[TASK] BaAl2Sn2 [P4/nmm, no. 129] (remark: doubtful): D(E) averaged from about 0.2 eV below to about 0.2 eV above EF = 0.345 states/eV per atom
[PBEsol] Ti2Co3Ga [P-3m1], (10-10) surface, 10.6 Å film: D(E) averaged from about 0.2 eV below to about 0.2 eV above EF = 0.781 states/eV per atom, spin polarisation near the Fermi level = 11.76 %, largest on-site spin moment = 0.539 μ_B